First-principles data

Q: What does PET-OMat-S (machine-learned potential) give for Cu2 Ge1 S3 (space group P31m) (remark: without LO-TO splitting)?
A: The highest zone-center phonon frequency is 329 cm-1.

Task: estimate the PBEsol result for Bi1 Ta1 Zn1 (space group I4/mmm) (remark: without LO-TO splitting).
Answer: highest zone-center phonon frequency 182 cm-1

Task: estimate the PBEsol result for Ti2SnN (space group R3m) (remark: without LO-TO splitting).
Answer: highest zone-center phonon frequency 564 cm-1

Q: What does r2SCAN give for H1 O1 Rb1 (space group Cmc21) (remark: without LO-TO splitting)?
A: The highest zone-center phonon frequency is 3598 cm-1.

Q: What does PBEsol give for BaSrAg2P2 (space group P-3m1) (remark: without LO-TO splitting)?
A: The highest zone-center phonon frequency is 240 cm-1.

Task: estimate the PET-MAD-S 1.6 (machine-learned potential) result for rock-salt SnTe (space group Fm-3m) (+1% uniaxial strain parallel to [110]) (remark: without LO-TO splitting).
Answer: highest zone-center phonon frequency 12 cm-1
In experiments on unstrained SnTe (rock salt, Fm-3m), the zone-centre TO phonon is 3.2 meV, or 25.8 cm⁻¹ (4 K).

Q: What does PBEsol give for Ba2 Cu1 Pd1 Sb2 (space group P-6m2) (remark: without LO-TO splitting)?
A: The highest zone-center phonon frequency is 199 cm-1.

Task: estimate the r2SCAN result for Au1 Cd1 (space group R-3m) (remark: without LO-TO splitting).
Answer: highest zone-center phonon frequency 149 cm-1

Q: What does r2SCAN give for Ga2Al2BP5 (space group R3m) (+1.5% biaxial strain in the (10-10) plane) (remark: without LO-TO splitting)?
A: The highest zone-center phonon frequency is 692 cm-1.

Task: estimate the HSE06 result for Ag2 Pb1 S3 Se1 Si1 (space group P1) (remark: without LO-TO splitting).
Answer: highest zone-center phonon frequency 508 cm-1

Task: estimate the PET-MAD-S 1.6 (machine-learned potential) result for Al1 As1 In4 Sb4 (space group R3m) (remark: without LO-TO splitting).
Answer: highest zone-center phonon frequency 321 cm-1

Q: What does PET-OMat-S (machine-learned potential) give for K1 La1 S2 (space group R-3m) (+3% uniaxial strain parallel to [1-100]) (remark: without LO-TO splitting)?
A: The highest zone-center phonon frequency is 230 cm-1.

Q: What does MACE-MPA-0 (machine-learned potential) give for MoCr7 (space group I4/mmm) (remark: without LO-TO splitting)?
A: The highest zone-center phonon frequency is 313 cm-1.

Task: estimate the rVV10 result for PtSeSO8 (space group Cm) (remark: without LO-TO splitting).
Answer: highest zone-center phonon frequency 1252 cm-1

Task: estimate the PBEsol result for Mn1 O6 Sn1 Sr2 (space group I4/m) ((001) in-plane biaxial strain of -2.4%) (remark: without LO-TO splitting).
Answer: highest zone-center phonon frequency 787 cm-1

Q: What does r2SCAN+D3(BJ) give for Mo1 Nb3 S8 (space group R3m) ((0001) in-plane biaxial strain of -3%) (remark: without LO-TO splitting)?
A: The highest zone-center phonon frequency is 414 cm-1.

Q: What does PBEsol give for GaAl2N3 (space group P4/nmm) (remark: without LO-TO splitting)?
A: The highest zone-center phonon frequency is 794 cm-1.

Task: estimate the r2SCAN result for Ni2 Pd1 W1 (space group I-4m2) (remark: without LO-TO splitting).
Answer: highest zone-center phonon frequency 270 cm-1

Task: estimate the PBEsol result for Cd1 Mg2 N2 (space group C2/m) (keeping the Mg2ZnN2 lattice) (remark: without LO-TO splitting).
Answer: highest zone-center phonon frequency 726 cm-1

Task: estimate the PET-MAD-S 1.6+D3(BJ) (machine-learned potential) result for CuAu-ordered CuAlSe2 (space group P-4m2) (+0.8% uniaxial strain parallel to [110]) (remark: without LO-TO splitting).
Answer: highest zone-center phonon frequency 388 cm-1

Task: estimate the SevenNet-l3i5 (machine-learned potential) result for Fe2 In1 Mo1 N1 (space group P4/mmm) (remark: without LO-TO splitting).
Answer: highest zone-center phonon frequency 415 cm-1

Q: What does PBEsol give for PbGeP2 (space group I-42d) (on the lattice of CdGeP2) (remark: without LO-TO splitting)?
A: The highest zone-center phonon frequency is 435 cm-1.

Q: What does r2SCAN give for Cd1 Hg1 Mg2 Te4 (space group P3m1) ((0001) in-plane biaxial strain of +1%) (remark: without LO-TO splitting)?
A: The highest zone-center phonon frequency is 261 cm-1.

Task: estimate the r2SCAN result for ScSi2 (space group Cmcm) (remark: without LO-TO splitting).
Answer: highest zone-center phonon frequency 454 cm-1

Q: What does PET-OMat-S (machine-learned potential) give for Au1 N1 Ti3 (space group Pm-3m) ((001) in-plane biaxial strain of +1%) (remark: without LO-TO splitting)?
A: The highest zone-center phonon frequency is 654 cm-1.

Task: estimate the SOGGA result for Ca3MgN (space group Pm-3m) (remark: without LO-TO splitting).
Answer: highest zone-center phonon frequency 261 cm-1

Task: estimate the PBEsol result for As2 B1 Ga1 (space group P-4m2) (under an applied pressure of 12 GPa) (remark: without LO-TO splitting).
Answer: highest zone-center phonon frequency 666 cm-1

Q: What does MACE-MPA-0 (machine-learned potential) give for Fe2 In1 Nb1 (space group Fm-3m) ((110) in-plane biaxial strain of +1%) (remark: without LO-TO splitting)?
A: The highest zone-center phonon frequency is 202 cm-1.

Q: What does LDA give for As1 Cs1 H1 K1 (space group P3m1) (keeping the CsKPH lattice) (remark: doubtful: it relaxed to a cell whose proportions differ from the given one's by over 8%; without LO-TO splitting)?
A: The highest zone-center phonon frequency is 1814 cm-1.

Task: estimate the HSE06 result for Sr2Ca4TeSe5 (space group C2) (+1.12% shear strain between [100] and [010]) (remark: without LO-TO splitting).
Answer: highest zone-center phonon frequency 227 cm-1

Task: estimate the PBEsol result for AuSn2 (space group R-3m) (remark: without LO-TO splitting).
Answer: highest zone-center phonon frequency 110 cm-1

Q: What does HSE06 give for Cu1 Ir2 Ni1 (space group I-4m2) (remark: without LO-TO splitting)?
A: The highest zone-center phonon frequency is 247 cm-1.